{"formula": "CaLa2MgRu", "sg": "P4/mmm", "xc": "r2SCAN meta-GGA", "states at the Fermi level per eV per atom of its element (Ca 3d)": 0.56, "states at the Fermi level per eV per atom of its element (La 5d)": 0.79, "states at the Fermi level per eV per atom of its element (La 4f)": 0.079, "states at the Fermi level per eV per atom of its element (Ru 4d)": 0.41}
{"formula": "La2MgRh4P3", "sg": "P-4m2", "xc": "r2SCAN meta-GGA", "states at the Fermi level per eV per atom of its element (La 5d)": 0.45, "states at the Fermi level per eV per atom of its element (La 4f)": 0.079, "states at the Fermi level per eV per atom of its element (Rh 4d)": 0.50, "states at the Fermi level per eV per atom of its element (P 3p)": 0.26}
{"formula": "TiNi3-type ThPd3", "sg": "P63/mmc", "xc": "r2SCAN meta-GGA", "states at the Fermi level per eV per atom of its element (Th 6d)": 0.32, "states at the Fermi level per eV per atom of its element (Th 5f)": 0.087, "states at the Fermi level per eV per atom of its element (Pd 4d)": 0.063}
{"formula": "KFeTc2O8", "sg": "C2/m", "xc": "r2SCAN+U", "states at the Fermi level per eV per atom of its element (Fe 3d)": 0.26, "states at the Fermi level per eV per atom of its element (Tc 4d)": 0.83, "states at the Fermi level per eV per atom of its element (O 2p)": 0.18}
{"formula": "Zr3Ag2", "sg": "I4/mmm", "xc": "r2SCAN meta-GGA", "states at the Fermi level per eV per atom of its element (Zr 4d)": 0.80, "states at the Fermi level per eV per atom of its element (Ag 4d)": 0.063}
{"formula": "Rh6PtGa", "sg": "C2/m", "xc": "r2SCAN meta-GGA", "states at the Fermi level per eV per atom of its element (Rh 4d)": 1.27, "states at the Fermi level per eV per atom of its element (Pt 5d)": 1.20, "states at the Fermi level per eV per atom of its element (Ga 4s)": 0.029, "states at the Fermi level per eV per atom of its element (Ga 4p)": 0.13}
{"formula": "Sc (scandium)", "sg": "P63/mmc", "xc": "r2SCAN meta-GGA", "states at the Fermi level per eV per atom of its element (Sc 3d)": 0.92}
{"formula": "Ca2Rh2In3Sn", "sg": "Cm", "xc": "r2SCAN meta-GGA", "states at the Fermi level per eV per atom of its element (Ca 3d)": 0.28, "states at the Fermi level per eV per atom of its element (Rh 4d)": 0.49, "states at the Fermi level per eV per atom of its element (In 5s)": 0.059, "states at the Fermi level per eV per atom of its element (In 5p)": 0.43, "states at the Fermi level per eV per atom of its element (Sn 5s)": 0.051, "states at the Fermi level per eV per atom of its element (Sn 5p)": 0.44}
{"formula": "SrIr2CuGa4", "sg": "R-3m", "xc": "r2SCAN meta-GGA", "states at the Fermi level per eV per atom of its element (Sr 4d)": 0.46, "states at the Fermi level per eV per atom of its element (Ir 5d)": 0.79, "states at the Fermi level per eV per atom of its element (Cu 3d)": 0.13, "states at the Fermi level per eV per atom of its element (Ga 4s)": 0.052, "states at the Fermi level per eV per atom of its element (Ga 4p)": 0.35}
{"formula": "Pd4AgP", "sg": "C2/c", "xc": "r2SCAN meta-GGA", "states at the Fermi level per eV per atom of its element (Pd 4d)": 0.24, "states at the Fermi level per eV per atom of its element (Ag 4d)": 0.067, "states at the Fermi level per eV per atom of its element (P 3p)": 0.39}
{"formula": "K2SnBi", "sg": "Pbcm", "xc": "r2SCAN+rVV10", "states at the Fermi level per eV per atom of its element (Sn 5s)": 0.040, "states at the Fermi level per eV per atom of its element (Sn 5p)": 0.37, "states at the Fermi level per eV per atom of its element (Bi 6s)": 0.009, "states at the Fermi level per eV per atom of its element (Bi 6p)": 0.14}
{"formula": "HfZrC2", "sg": "P4/mmm", "xc": "r2SCAN meta-GGA", "states at the Fermi level per eV per atom of its element (Hf 5d)": 0.075, "states at the Fermi level per eV per atom of its element (Zr 4d)": 0.080, "states at the Fermi level per eV per atom of its element (C 2p)": 0.16}
{"formula": "CuMnI4", "sg": "I-4", "xc": "r2SCAN+U+rVV10", "states at the Fermi level per eV per atom of its element (Cu 3d)": 1.07, "states at the Fermi level per eV per atom of its element (Mn 3d)": 0.088, "states at the Fermi level per eV per atom of its element (I 5p)": 0.64}
{"formula": "LaGdOs2P2O2", "sg": "P4mm", "xc": "r2SCAN meta-GGA", "states at the Fermi level per eV per atom of its element (O 2p)": 0.012}
{"formula": "Fe3Ni", "sg": "P4/mmm", "xc": "r2SCAN meta-GGA", "states at the Fermi level per eV per atom of its element (Fe 3d)": 0.38, "states at the Fermi level per eV per atom of its element (Ni 3d)": 0.68}
{"formula": "Ag5Al", "sg": "P2/m", "xc": "r2SCAN meta-GGA", "states at the Fermi level per eV per atom of its element (Ag 4d)": 0.043, "states at the Fermi level per eV per atom of its element (Al 3p)": 0.42}